When a surface Ge atom (bonded to 3 Ge, and to N of the adsorbate; 0.5 Å below the adsorbate-free surface's top heavy atom; one of 2 alike) beside the adsorbed product of the step Zr(NMe2)4 → Zr(NMe2)3* + NMe2* on p(2×2) asymmetric-dimer reconstruction of clean Ge(100) (θ = 0.78 nm⁻²) is calculated with r2SCAN on r2SCAN+rVV10 geometries (remark: the product may have lower forms), the Q_Bader of Ge (ground state) is 0.52 e, the Ge Bader charge (core-hole state, incl. hole charge) is 0.27 e and the initial-state Ge 3d5/2 CLS range over like atoms (max − min) is 0.28 eV.